Simulation summary

Calculations on a Ga atom (bonded to 4 O; 3.67 Å from the defect) at an O vacancy holding two H (charge +2; as one H on metal and a hydroxyl; the missing O was bonded to 2 In and 2 Zn; nearest metals Zn at 1.7 Å, Zn at 1.9 Å, In at 2.9 Å, In at 3.4 Å and Ga at 3.5 Å) in InGaZnO4 quenched into the amorphous state at 270 K ps⁻¹ with HSE06 on r2SCAN geometries (remark: such values missed their lab check; a learned potential made the glass; includes a lasting rearrangement of the glass) yield a quadrupole coupling C_Q of ⁷¹Ga of -19.4 MHz.